DFT results

r²SCAN shifted to the HSE06 gap predicts that Cs₂CaF₄ (I4/mmm) has an absorption threshold for vertical transitions at α = 1 μm⁻¹ of 8.37 eV, a calculated absorption edge offset above Eg of 0.18 eV, an absorption threshold for vertical transitions at α = 10 μm⁻¹ of 9.15 eV, a direct absorption coefficient at 589 nm of 0.00 per μm and a maximum theoretical PV efficiency for a 0.5-micrometer-thick absorber (direct absorption only) of 0.0 %.
r²SCAN+rVV10 predicts that C₁₃H₈Cl₂O (C2/c) has an elastic stiffness constant C44 of 4.3 GPa, an elastic stiffness constant C55 of 4.6 GPa, an elastic stiffness constant C66 of 7.9 GPa, an elastic stiffness constant C15 of 3.7 GPa, an elastic stiffness constant C25 of 1.2 GPa and an elastic stiffness constant C35 of -0.6 GPa.
r2SCAN predicts that HfPd₄Pt₃ (Immm) has a maximum ρλ over the transport axes of 20.7 ×10⁻¹⁶ Ω m².
r2SCAN predicts that the 193Ir Mössbauer spectrum of K₃Sr₂IrO₆ (C2/m) has an iridium isomer shift referenced to metallic iridium of -0.42 mm/s.
r2SCAN gives Ag6RuF12 (R-3) an elastic stiffness constant C15 of -1.0 GPa.
r2SCAN predicts that MnNiRh₃ (Pnma) has a Vzz(Mn) of -0.31 ×10²¹ V/m², an electric field gradient asymmetry η at the manganese nucleus of 0.15, a Mn quadrupolar coupling constant CQ (absolute value) of 2.46 MHz, a max. NQR freq. (Mn) of 0.736 MHz, a Vzz(Ni) of 0.96 ×10²¹ V/m² and an electric field gradient asymmetry η at the nickel nucleus of 0.54.
r2SCAN predicts that rubidium tetraperoxoniobate (Rb₃Nb(O₂)₄) (I4̄2m) has an enthalpy of formation of -1.5 eV atom⁻¹.
r2SCAN predicts that LaMgIn5 (P4/mmm) has an ε″ (interband, 0.5 eV) of 110, an ε″ (interband, 0.75 eV) of 78, an ε″ (interband, 1 eV) of 54, an ε″ (interband, 1.25 eV) of 37, an ε″ (interband, 1.5 eV) of 26 and an ε″ (interband, 2 eV) of 16.
r²SCAN+U+rVV10 shifted to the HSE06 gap predicts that Rb₅CrCl₈ (Cmmm) has a n∞ of 1.54, an ion-clamped dielectric constant of 2.37, an optical constant n at 589 nm of 1.56, an optical anisotropy Δn in the long-wavelength limit of 0.009, a Δn(589 nm) of 0.010 and an Abbe's number of 35.
r2SCAN gives La8PdGa2 (C2/m) a Bader volume averaged over La sites of 29.8 Å^3, a Bader volume averaged over Pd sites of 32.7 Å^3 and a Bader volume averaged over Ga sites of 33.2 Å^3.
r²SCAN + spin-orbit coupling predicts that CsCu₃S₂ (P3̄m1) has a magnitude of the valence-band spin splitting of 0.00 meV, a valence-band spin-splitting coefficient α of 0.00 eV Å, a conduction band spin-splitting energy of 0.00 meV and a spin-splitting coefficient α for conduction electrons of 0.00 eV Å.
r²SCAN+rVV10 predicts that SbPoCl (P3m1) has a NN Sb–Cl separation of 3.00 Å and a NN Sb–Po separation of 3.02 Å.